DFT results

At the HSEsol level, NiCo<sub>4</sub> (Immm, #71) shows a N(E) within ~0.2 eV of E<sub>F</sub> of 0.324 states/eV per atom, a spin polarisation of the electronic states near the Fermi level of -29.65 % and a largest local magnetic moment (spin contribution) of 2.117 μ_B.

According to rSCAN, Ga<sub>2</sub>InAsSb<sub>2</sub> (P3m1, #156) (biaxial ε<sub>∥</sub> = -4.5%, (10-10) plane) has a N(E) within ~0.2 eV of E<sub>F</sub> of 0.051 states/eV per atom.

At the HISS level, ZnLaNi2As2 (P-3m1) (on the lattice of MgLaNi2As2) shows a N(E) within ~0.2 eV of E<sub>F</sub> of 0.409 states/eV per atom.

According to PBEsol, Cu<sub>2</sub>YLa (Fm-3m, #225) has a N(E) within ~0.2 eV of E<sub>F</sub> of 0.828 states/eV per atom, a polycrystalline shear modulus in the Voigt-Reuss-Hill approximation of 27.24 GPa, a polycrystalline Young's modulus (Hill) of 72.09 GPa, an elastic constant C<sub>11</sub> of 105.3 GPa, an elastic constant C<sub>12</sub> of 49.42 GPa and an elastic constant C<sub>44</sub> of 26.79 GPa.

According to MVS, NiPtMn<sub>4</sub> (Cmmm, #65) has a N(E) within ~0.2 eV of E<sub>F</sub> of 1.061 states/eV per atom, a spin polarisation of the electronic states near the Fermi level of 36.18 % and a largest local magnetic moment (spin contribution) of 3.087 μ_B.

At the HSE06 level, SnGaCu (F-43m, #216) (constrained to the NiGaSn lattice) shows a N(E) within ~0.2 eV of E<sub>F</sub> of 0.265 states/eV per atom and a mean Fermi velocity ⟨v<sub>F</sub>⟩ of 13.53 10⁵ m/s.

According to HSE06, InAg<sub>3</sub>Ba (I4mm, #107) has a N(E) within ~0.2 eV of E<sub>F</sub> of 0.357 states/eV per atom.

According to HSE06, Al<sub>2</sub>Ti<sub>6</sub>P (P-62m, #189) has a N(E) within ~0.2 eV of E<sub>F</sub> of 0.449 states/eV per atom.